Simulation summary

| compound | space group | case | method | remark | result |
|---|---|---|---|---|---|
| ordered Sn0.5Si0.5O2 | P21, No. 4 | -0.75% uniaxial strain along [001] | PBEsol | - | mean atomic volume 18.0 Å³ per atom |
| N6 Nb1 Ta5 | R3, No. 146 | at 12 GPa | PBEsol | - | mean atomic volume 12.3 Å³ per atom |
| B4 Fe3 Os1 | Pm, No. 6 | +2% biaxial strain in the (001) plane, other dimensions held | PBE | - | net spin moment 0.60 Bohr magnetons per atom |
| Au1 Pd1 Sn8 | C222, No. 21 | -0.75% biaxial strain in the (001) plane | WC | doubtful | N(E) within ~0.2 eV of EF 0.421 states/eV per atom |